First-principles data

[r²SCAN] WIr3O8 (R-3): density of states within about 0.4 eV of the Fermi level = 0.296 states/eV per atom
[LDA] HfCoNiSi2(1 0 0) surface (I-4m2), d_slab = 7.4 Å: work function = 4.69 eV